RPBE//rev-vdW-DF2 predicts that an adlayer of AlCl on Ru(0001) (1.02 nm² cell) (remark: not checked against measurements; at best metastable in rev-vdW-DF2; a forced packing, past saturation) has an average adsorption energy per adsorbate at a coverage of 13.8 nm⁻² (negative if bound) of -1.24 eV. r2SCAN+rVV10//rev-vdW-DF2 predicts that an adlayer of C6H6 on Si/Ti-terminated C54-TiSi2(131) (axes a < b < c) (1.84 nm² cell) (remark: not checked against measurements; at best metastable in rev-vdW-DF2; a forced packing, past saturation) has an average adsorption energy per adsorbate at a coverage of 3.3 nm⁻² (negative if bound) of -0.57 eV. optB88-vdW//rev-vdW-DF2 predicts that a layer of C₆H₆ adsorbed on the silicon-terminated (10-11) face of hexagonal-phase MoSi₂ (1.07 nm² cell) (remark: not checked against measurements; a wider cell binds a lone adsorbate more strongly) has an average adsorption energy per adsorbate at a coverage of 0.9 nm⁻² (negative if bound) of 0.01 eV. optB88-vdW//rev-vdW-DF2 gives NH₃/CoSi₂(110), Co/Si-terminated surface (1.21 nm² cell) (remark: not checked against measurements) an average adsorption energy per adsorbate at a coverage of 0.8 nm⁻² (negative if bound) of -1.05 eV, an average adsorption energy per adsorbate at a coverage of 3.3 nm⁻² (negative if bound) of -0.85 eV and an average adsorption energy per adsorbate at a coverage of 4.9 nm⁻² (negative if bound) of -0.69 eV.